Simulation summary

Mg₃BiSb in No. 12 was studied in PET-OMAD-S (machine-learned potential), where its formation energy referenced to the P3̄m1 phases of Mg₃Sb₂ and Mg₃Bi₂ equals 3.999 meV atom⁻¹.